With r2SCAN+rVV10//rev-vdW-DF2, we obtain for the reaction MoCp(CO)2(NO)* + O* → Mo(cyclo[CCHCHCHCH])(CO)2(NO)* + OH* on Mo(111) (remark: the same calculation in rev-vdW-DF2 missed its lab check; further bonds break past the saddle) an activation energy relative to the separately adsorbed reactants of 1.25 eV.